{"compound": "cubic BN", "system": "substitutional chromium impurity at the boron site, charge -2, spin 5/2, about Td symmetry, nucleus: B with 4 N at 1.48 to 1.59 Å, 2.58 Å from the atom with the most spin, mean of 12 alike", "method": "HSE06", "remark": "in a test radical the isotropic part was over 25% off the all-electron value", "isotropic ¹¹B hyperfine coupling a [MHz]": 2.21, "axial ¹¹B hyperfine coupling b (A∥ = a + 2b) [MHz]": 1.12}
{"compound": "reaction Ir(CH2CHCH2)3(g) → Ir(s) + 3 CH2CCH2(g) + 3/2 H2(g)", "method": "r2SCAN+rVV10//rev-vdW-DF2", "remark": "this method missed its lab check, putting depositions too far uphill", "electronic reaction energy [eV]": 3.78, "reaction free energy with each gas at 1 bar (200 °C) [eV]": 0.56, "reaction free energy with each gas at 1 bar (300 °C) [eV]": 0.01, "reaction free energy with each gas at 1 bar (400 °C) [eV]": -0.55}
{"compound": "the reaction Si3H8* → SiH3SiH2* + SiH3* on Co/Si-terminated CoSi(100) precovered with 8.5 Cl per nm²", "system": "1.17 nm² cell", "method": "rev-vdW-DF2", "remark": "this method missed its lab check on clean surfaces' barriers; the surface itself rearranges; it may split as it lands; no saddle, and the path may rise further", "energy of the proposed path's top above the adsorbed reactant [eV]": 2.71}
{"compound": "transition state of the gas-phase oxidative addition Ir(hfac)(CO)2 + SiH2Cl2 → IrH(SiHCl2)(hfac)(CO)2", "system": "singlet path; hfac: hexafluoroacetylacetonate", "method": "ωB97X-D3(BJ)", "magnitude of the imaginary frequency [cm-1]": 132, "total Hirshfeld charge on the first reactant's atoms [e]": 0.06}
{"compound": "surface reaction Ti(CH3CH(CH3)OH)(NH2)(ads) → Ti(NH2)(ads) + CH3CH(CH3)OH(ads) on TiN(100) with mixed N/Ti termination", "method": "rev-vdW-DF2", "remark": "this method missed its lab check; only an estimate, as no saddle converged", "activation barrier from the adsorbed reactant [eV]": 0.52}
{"compound": "Sb on Si's site near the interface of pseudomorphic Si0.75Ge0.25 on Si(001)", "system": "2.1 Å into the Si0.75Ge0.25 from interface 1, at a site bonded to 4 Si, Fermi level at the VBM of Si0.75Ge0.25, against rhombohedral Sb and Si", "method": "HISS", "remark": "one site in one model; not checked against measurements", "formation energy (charge +1) [eV]": 0.06}
{"compound": "Sr and Hf co-doped wurtzite GaN (8.33% and 8.33% of cation sites, respectively)", "system": "stress-free, one Ga40Sr4Hf4N48 SQS, most favourable unconstrained ferroelectric reversal path identified in a cell of 48 f.u.", "method": "r2SCAN", "remark": "not checked against measurements", "switching barrier [meV per formula unit]": 84.8}
{"compound": "substitutional W on an Ga site near the amorphous HfO2/amorphous InGa3Zn2O8 interface", "system": "0.9 Å from interface 2 in a-InGa3Zn2O8, coordinated by 4 O", "method": "HSE06", "remark": "one site in one model; one charge is only metastable; a charge may be bound only by the small cell", "transition level above valence band of amorphous InGa3Zn2O8 (0/-1) [eV]": 4.20, "transition level below conduction band of amorphous InGa3Zn2O8 (0/-1) [eV]": -1.34, "transition level above valence band of amorphous HfO2 (0/-1) [eV]": 4.11, "transition level below conduction band of amorphous HfO2 (0/-1) [eV]": 1.45}
{"compound": "In1 P1", "system": "phosphorus-on-indium antisite defect next to a substitutional silicon impurity at the indium site, charge state +2, total spin 1/2, point group approx. Cs", "method": "PBEsol on HSE06 geometries", "net spin on all the In atoms [electrons]": 0.12, "net spin on all the P atoms [electrons]": 0.83, "net spin on all the Si atoms [electrons]": 0.05}
{"compound": "β-Si3N4(0001) surface with 6.0 NH2/nm² and 6.0 NH/nm²", "system": "reaction N-GaMe2* + N2H4 → N-GaMe(NHNH2)* + CH4 (co-reactant's ligand exchange; following N-H* + GaMe3 → N-GaMe2* + CH4; the grafted Ga is bonded to one N and one NH2 of the surface), slab area 1.50 nm² per cell", "method": "r2SCAN+rVV10", "change in the cell's outward dipole (after the step, with any gaseous product gone, from the surface before the step) [e Å]": 0.31}
{"compound": "short-circuited Pt(111)/Hf0.5Zr0.5O2(111)/Pt(111) capacitor with the film in the ferroelectric Pca2_1 phase", "system": "6 cation planes thick, ordered alloy, fcc Pt strained to fit the film, abrupt single-domain model, polarization counted from cubic fluorite, with La in place of all the outermost cations and 1/2 O removed for each outermost cation at its top interface, polarized toward the top interface", "method": "LDA on r2SCAN+rVV10 geometries", "remark": "not checked against measurements; an electrode reconstructed", "out-of-plane electric field in the film (negative if it opposes the polarization) [MV/cm]": 3.3}
{"compound": "corundum (Al2O3)", "system": "substitutional calcium impurity at the aluminum site next to a substitutional fluorine impurity at the oxygen site, charge state -2", "method": "r2SCAN", "remark": "such values missed their lab check", "initial-state O 1s binding-energy shift from the perfect crystal (one atom 2.4 Å from the defect's centre, the lower in value of 2 sorts there) [eV]": -1.82, "initial-state O 1s binding-energy shift from the perfect crystal (one atom 2.4 Å from the defect's centre, the higher in value of 2 sorts there) [eV]": -1.21, "initial-state O 1s binding-energy shift from the perfect crystal (one atom 2.7 Å from the defect's centre, the lower in value of 2 sorts there) [eV]": -1.47, "initial-state O 1s binding-energy shift from the perfect crystal (one atom 2.7 Å from the defect's centre, the higher in value of 2 sorts there) [eV]": -1.17, "initial-state O 1s binding-energy shift from the perfect crystal (one atom 2.8 Å from the defect's centre) [eV]": -1.00, "initial-state O 1s binding-energy shift from the perfect crystal (one atom 3.1 Å from the defect's centre, the 3rd highest in value of 3 sorts there) [eV]": -1.44}